Simulation summary

* β-trisilicon tetranitride, substitutional C impurity at the Si site paired with a substitutional Mg impurity at the Si site, net charge -2 e: DFT-r2SCAN Bader charge of Si (one atom 3.8 Å from the defect's centre) 3.08 e, Bader charge of Si (one atom 4.2 Å from the defect's centre) 3.07 e
* Mo (Im-3m), N-O pair (interstitial N and interstitial O), 108-site supercell: PBEsol on rescaled r2SCAN geometries (remark: not checked against measurements; the interaction reaches far, so further shells and periodic images may matter; only an order of magnitude, with no vibrational entropy) log10 of the equilibrium pairing constant (the pairs' concentration over the product of the lone atoms', all per host atom, in dilute solution at 100 °C) 7.3, log10 of the equilibrium pairing constant (the pairs' concentration over the product of the lone atoms', all per host atom, in dilute solution at 400 °C) 4.2
* clean RuAl(110) surface, Cl atom (bonded to Al and 2 Ru of the surface) of adsorbed atomic Cl, adsorption density 1.00 nm⁻²: RPBE ΔSCF on r2SCAN+rVV10 geometries (remark: its lab check passed, but had no case like this) core-level Cl 2p3/2 binding energy (from the Fermi level, calibrated to one measured line) 198.91 eV
* H atom transfer from adsorbed MoO(OH) to the Si-terminated Mo3Si(110) surface, leaving MoO2*: r2SCAN+rVV10//rev-vdW-DF2 (remark: this method puts whole depositions too far uphill) reaction energy (each species adsorbed separately) -0.29 eV